Calculated properties

With PBEsol at r2SCAN's lattice, we obtain for an As substitutional complexed with the C self-interstitial (As_{C}–C_{i}) in cubic diamond (C) (charge state +2, C1 symmetry, close to Cs) a d_min(C–C) at the defect of 1.308 angstrom.
Calculations on the aqueous cleavage of the Si-Br bond of Si(SiH3)3-Br (a cluster model of silicon after a halogen's etch) by OH⁻ (no further explicit waters, etchant at 1 mol/L, direct path with no adduct) with ωB97M-V/C-PCM//B3LYP-D4 (remark: this method missed its lab check; with so few waters the separated reactants lie too high, so the etchant seems too reactive) yield a Gibbs energy change ΔG for forming the prereaction complex from the separated reactants at 25 °C of 20.3 kJ/mol and a product-complex free energy at 25 °C, referenced to the free reactants of -186.0 kJ/mol.
With HSE06, we obtain for Ga_As near the HfO2/GaAs(110) interface (1.1 Å into the GaAs from interface 1, the upper (110) face of GaAs against HfO2, site bonded to 3 Ga + 1 Hf) (remark: one site in one model; shallow levels aren't counted) a most stable defect charge state with the Fermi energy at the valence-band maximum of GaAs of 0.00 e and a favored charge state under n-type-limit conditions, E_F = E_C of GaAs of -2 e.
With ωB97M-V/C-PCM//B3LYP-D4, we obtain for the aqueous cleavage of the Ge-Si bond of GeH2(SiH3)-SiH3 (a cluster model of SiGe) by F⁻ (4 further explicit waters, etchant at 1 mol/L, direct path with no adduct) (remark: this method missed its lab check; the change with temperature is unreliable; ωB97M-V's barriers for Ge and SiGe are far above those from measured etch rates) a common logarithm of the transition-state theory (TST) rate per bond per second in 1 molar etchant at 80 °C of -12.7.
With r²SCAN, we obtain for an O atom (neighbours Ga at 1.83 Å (which has 4 O), Zn at 1.94 Å (4 O), Zn at 2.01 Å (5 O); 1.5 Å from the defect) at an O vacancy (charge +2; the missing O was bonded to 4 Zn; nearest metals Zn at 1.8 Å, Zn at 2.1 Å, Zn at 2.4 Å, Zn at 2.5 Å and Ga at 3.0 Å) in non-crystalline Ga-Zn oxide of metal composition Ga:Zn = 1:1 (remark: not checked against measurements; a learned potential made the glass; without the cell's charged background, about 0.2 eV higher per unit of positive charge; with the core hole its sign may differ) an initial-state oxygen 1s core-electron binding energy minus its mean value in the film without defects of -0.09 eV and an O 1s binding energy shift without final-state effects, relative to the same atom in the absence of the defect of 0.47 eV.
Calculations on Ga-site Li complexed with Ga-site Ti (LiGa–TiGa) in monoclinic Ga2O3 (charge 0, spin 1/2, on the Ga site with 4 O at a mean 1.84 Å and the Ga site with 6 O at a mean 2.00 Å, about C1 symmetry, nucleus: Ga with 4 O at 1.82 to 1.89 Å, 1.89 Å from the atom with the most spin) with HSE06 (remark: the isotropic part lacks core polarization) yield a ⁶⁹Ga isotropic hyperfine coupling of -81.8 MHz and a dipolar hyperfine coupling T(⁶⁹Ga) (A∥ = A_iso + 2T) of 1.34 MHz.
With r²SCAN, we obtain for Hf-site W (WHf) in ferroelectric orthorhombic HfO2 (net spin moment: 0 μB for charge +2, 1 μB for charge +1) a generalized coordinate change ΔQ, charge states +2/+1 of 1.92 amu^½ Å and a max. atomic displacement, +2/+1 of 0.12 angstrom.
With r2SCAN+rVV10, we obtain for the etch step (*NH)2(*O)Si(OH) + H2O(g) + H2O(g) → (*NH)(*O)Si(OH)2 + *NH2 + H2O(g) (H2O breaking the Si-N back bond, with a second H2O as the proton's relay) on amorphous Si2N2O with 1.7 NH2, 3.4 OH and 3.4 NH per nm² (at the Si that starts bonded to O at 1.62, O at 1.66, N at 1.70 and N at 1.73 Å, whose 1.73 Å bond breaks, 1.18 nm² cell) (remark: one patch of a glass that a learned potential made; one site of one small amorphous model; the surface is metastable, as it has a lower form) a HOMO level of the slab before the etch step (E_vac = 0) of -5.58 eV and a slab LUMO energy vs. vacuum before the reaction step of -1.15 eV.
With LDA, we obtain for wurtzite-type ZnO with calcium substituted on 25% of the cation sites ((0001)-oriented film at +2% biaxial strain, single Zn36Ca12O48 special quasirandom structure) (remark: the same calculation in r2SCAN+rVV10 missed its lab check) an ε_xx^∞ (x ⊥ c) of 4.36 and an out-of-plane optical dielectric constant (parallel to c) of 4.36.
With r2SCAN ΔSCF, we obtain for Al-site Be complexed with Al-site Si (BeAl–SiAl) in zincblende AlAs (space group F-43m) (charge 0, atom: Be with 4 As at 2.29 to 2.35 Å, part of the defect) (remark: such values missed their lab check, which had only other elements; one k-point can split like atoms by about 0.3 eV; less sure, as charge may have moved towards the hole) a Be 1s binding energy minus that of beryllium substituting for aluminum in charge state -1 of 0.37 eV.
Calculations on Ga on As's site next to N on As's site in zinc-blende GaAs (space group F-43m) (charge 0, spin 1, about Cs symmetry, nucleus: Ga with 4 Ga at 2.44 to 2.59 Å, part of the defect and with the most spin) with HSE06 (remark: the ground state is unsure; the isotropic part lacks core polarization) yield a smallest-magnitude principal value of the ⁶⁹Ga hyperfine tensor of -43.3 MHz, a ⁶⁹Ga A-tensor eigenvalue of intermediate magnitude of -46.4 MHz and a largest-magnitude principal value of the ⁶⁹Ga hyperfine tensor of -169 MHz.
Calculations on gaseous ZrCl3(OtBu) (name: (tert-butoxo)trichlorozirconium) with binary-encounter-Bethe (BEB) theory on Hartree-Fock orbitals with an ωB97M-V threshold (remark: not checked against measurements) yield an electron-impact ionization rate constant (Maxwellian EEDF, T_e = 2 eV) of 2.9e-16 m³/s.
With PBE0-D3(BJ)/SMD//B3LYP-D4 with no outer waters, we obtain for the aqueous equilibrium [Fe(H2O)6]²⁺ + C10H12N2O8⁴⁻ ⇌ [Fe(C10H12N2O8)]²⁻ + 6 H2O (ligand, in any protonation state: ethylenediaminetetraacetate) (remark: the same calculation in ωB97M-V/SMD missed its lab check; the method's mean absolute error on like measurements is 10.0 log units) a log10 of the stability constant at 25 °C of 44.8.
Calculations on the In-P hydrolysis step in acidic wet etching of InP (modeled by the In(OH)2(H2O)-PH2 cluster) with aqueous H3O⁺ (etchant 1 mol dm⁻³, 1 additional explicit solvent water, hydrolytic cleavage) with r2SCAN-D4/SMD//B3LYP-D4 (remark: this method missed its lab check; includes the metal's uptake of water; the metal may hold too few waters; with so few waters the separated reactants lie too high, so the etchant seems too reactive) yield a Gibbs energy change ΔG for forming the prereaction complex from the separated reactants at 25 °C of -54.5 kJ/mol, a G(TS1) − G(separated reactants), 2 H transfers, 25 °C of 36.6 kJ/mol, a G(intermediate) − G(separated reactants) at 25 °C (bond intact, no new metal-bound group other than water) of -21.5 kJ/mol, a free energy of the second transition state (In–P bond breaking) relative to the isolated reactants at 25 °C of 1.0 kJ/mol and a product-complex free energy at 25 °C, referenced to the free reactants of -1.9 kJ/mol.
Calculations on a Si dangling bond (backed by two Si and one Ge, a centre of the Pb family) with added OH near the interface of SiO2 on pseudomorphic Si0.5Ge0.5(001) with the in-plane lattice constant of Si (Si0.5Ge0.5 side of interface 1, d = 0.9 Å) with HISS (remark: one site in one model; the site was built around H, so may be tight; a lower structure may be missing; includes a wider rearrangement of the stack; not checked against measurements) yield a reaction energy for passivation exchanging atoms with gas-phase O2 and H2, Fermi level at mid-gap of Si0.5Ge0.5, exothermic negative of -4.75 eV and a passivation energy ΔE_pass with H2O as precursor and 1/2 H2 as by-product (negative = exothermic), E_F at midgap of Si0.5Ge0.5 of -1.99 eV.
With G0W0@ωB97X-D3(BJ)//ωB97X-D3(BJ), we obtain for gaseous La(vinyl)Cl2 (name: dichloro(vinyl)lanthanum) (remark: not checked against measurements) an E_B of occupied level 7 (numbered from the HOMO, degenerate levels grouped) of 19.3 eV, an E_B of occupied level 8 (numbered from the HOMO, degenerate levels grouped) of 22.8 eV, an E_B of occupied level 9 (numbered from the HOMO, degenerate levels grouped) of 23.3 eV, an E_B of occupied level 10 (numbered from the HOMO, degenerate levels grouped) of 24.2 eV, an E_B of occupied level 11 (numbered from the HOMO, degenerate levels grouped) of 26.8 eV and an E_B of occupied level 12 (numbered from the HOMO, degenerate levels grouped) of 27.0 eV.
Calculations on gaseous Ag(MeCp) (name: (methylcyclopentadienyl)silver) with binary-encounter-Bethe (BEB) theory on G0W0 levels//ωB97X-D3(BJ) (remark: not checked against measurements) yield an electron-impact ionization rate constant (Maxwellian EEDF, T_e = 2 eV) of 1.6e-15 m³/s, an electron-impact ionization rate constant (Maxwellian EEDF, T_e = 3 eV) of 8.8e-15 m³/s, an electron-impact ionization rate constant (Maxwellian EEDF, T_e = 5 eV) of 4.2e-14 m³/s and an electron-impact ionization rate constant (Maxwellian EEDF, T_e = 10 eV) of 1.8e-13 m³/s.
Calculations on Ni(TMEDA)Cl2* + AlH(CH3)2* → Ni(TMEDA)Cl* + AlH(CH3)2Cl* on Al-terminated NiAl(100) (tmeda: tetramethylethylenediamine) with harmonic transition-state theory on r2SCAN+rVV10//rev-vdW-DF2 (remark: the same calculation in rev-vdW-DF2 missed its lab check on barriers; a bond is so stretched that an adsorbate may be little more than its pieces; the barrier may be far too high, as the path may not begin at the reactant's lowest pose; only an estimate, as no saddle converged) yield a log10(k_rev/s⁻¹) at 300 °C, per site at unit coverages of 9.5.
Calculations on an N atom (bonded to 2 C, and to Si of the surface) of intact adsorbed pyridine on amorphous Si3N4 terminated with 4.3 F and 4.3 NH per nm² (coverage 0.86 × 10¹⁴ cm⁻²) with HSE06 ΔSCF on r2SCAN+rVV10 geometries (remark: its lab check passed, but had no case like this; one small patch, and a learned potential made the glass; the surface is metastable, as it has a lower form; less sure, as electrons probably drifted into a level that the hole pulls down) yield an E_B(N 1s) (adsorbate-free surface E_vac = 0, calibrated to one experimental line) of 405.86 eV and a ΔE_B(N 1s) relative to the substrate line of 2.95 eV.
With rev-vdW-DF2, we obtain for Al(CH3CH(CH2)CH3)3 adsorbed on Al-terminated RuAl(100) precovered with 2.5 (Cp) per nm² (1.61 nm² cell) (remark: this method missed its lab check on clean surfaces; it binds differently on the clean surface) a weakening of adsorption relative to the clean surface (positive if weaker) of 0.76 eV.
With transition-state theory on HSE06-D3(BJ)//r2SCAN+rVV10, we obtain for the etch step (*GeH)(*Si)2SiH + Cl2(g) → (*Si)2SiHCl + *GeHCl (Cl2 breaking the Si-Ge dimer bond) on Si0.5Ge0.5(100)(2×1) with two H per dimer (one on each atom) (reacting Si initially bonded to H (1.49 Å), Si (2.35 Å), Si (2.36 Å) and Ge (2.46 Å), breaking the 2.46 Å bond, cell area 1.22 nm²) (remark: r2SCAN+rVV10 missed its lab check on barriers; a lower path may exist; for an etchant aimed at that atom, though a free one may go elsewhere; one random arrangement of the alloy) a log base 10 of the number of barrier crossings per second per open site from the gas at 25 °C and 1 Torr of -2.5, a log base 10 of the number of barrier crossings per second per open site from the gas at 250 °C and 1 Torr of -0.1, a log base 10 of the number of barrier crossings per second per open site from the gas at 600 °C and 1 Torr of 1.3, a log10 of the forward rate constant (s⁻¹) at 25 °C, starting from the adsorbed reactant of 3.3, a log10 of the forward rate constant (s⁻¹) at 250 °C, starting from the adsorbed reactant of 7.3 and a log10 of the forward rate constant (s⁻¹) at 600 °C, starting from the adsorbed reactant of 9.3.
Calculations on HF2⁻-induced splitting of MoO2(OH)-OMoO2OH (MoO3 model cluster) at its Mo–O bond under aqueous conditions (6 addl. explicit H2O, 1 M etchant, alt. path (not lowest found), ligand association at the metal first) with ωB97M-V/SMD//B3LYP-D4 (remark: this method missed its lab check; the metal has fewer neighbors than in many solids, so may react far more easily than its film; the metal may hold too few waters; ωB97M-V's barriers on metals are below measured ones; forms with a further bridge, which can be much lower, were left out) yield an activation free energy at 25 °C (largest rise from the reactants or any earlier minimum) of 32.8 kJ/mol.
Calculations on Fe on Ga's site next to Li on Ga's site in wurtzite GaN (space group P63mc) (charge +1, spin 3, about Cs symmetry, nucleus: Fe with 4 N at 1.84 to 1.95 Å, part of the defect and with the most spin) with HSE06 (remark: may be spin-contaminated) yield an atomic spin population (Voronoi partitioning) of 3.778 electrons, a spin-up minus spin-down s occupation in the atom's PAW sphere of 0.018 electrons, a spin-up minus spin-down p occupation in the atom's PAW sphere of 0.067 electrons and a d contribution to the site's PAW-sphere spin magnetisation of 3.610 electrons.
With GGA-PBEsol, we obtain for the band of the Si-O stretch of OH bonded to Si (one mode per cell) at the reacting site before the step O-H* + SiMe3(NMe2) → O-SiMe3* + HNMe2 on α-quartz SiO2(10-10) with 7.6 vicinal silanols per nm² (1.3 nm² cell) (remark: not checked against measurements; less sure, as it couples to atoms that were held) an IR intensity per cell from the dynamic dipole normal to the surface of 35 km/mol.